DFT results

bare W(110) surface, surface W atom (bonded to 10 W, and to C of the adsorbate; level with the adsorbate-free surface's top heavy atom) beside the adsorbed product of the step NMe2* → NMe* + CH3* (earlier: NMe2 is adsorbed alone), areal coverage of 0.88 per square nanometer by r²SCAN+rVV10 (remark: the product may have lower forms) → shortest bond length W-W 2.69 Å, longest bond length W-W 3.15 Å, bond length W-C (to the adsorbate) 2.26 Å